Computed values

Crystal, Case, Method, Remark, Quadrupole coupling C_Q of ¹⁷O [MHz]
low-density amorphous structure of InGaZnO4 at 5.24 grams per cubic centimetre, "O atom (bonded to 1 In, 1 Ga and 1 Zn at 1.82 to 2.11 Å), quenched sample no. 6, free of defects", LAK on r²SCAN geometries, such values missed their lab check; a learned potential made the glass, 2.97